DFT results

ωB97M-V/SMD//B3LYP-D4 with no outer waters run on water-solvated [Ta(C₃H₄O₃)(OH)₃(H₂O)] complex, distorted octahedral, singlet, ligand bound by 1 alcohol O and 1 carboxyl O; ligand, in any protonation state: L-lactate finished: Wiberg bond order from Ta to the ligand's alcohol O = 0.87, Ta–O(carboxyl) Wiberg bond index = 0.48, lowest Ta–OH Wiberg bond index = 0.91, max. WBI(Ta–OH) = 0.96, Wiberg index of the tantalum–water bond = 0.28